Calculated properties

compound & space group & method & formation energy [eV per atom] \\
\hline
GeSi & P63mc & r²SCAN+rVV10 & 0.02 \\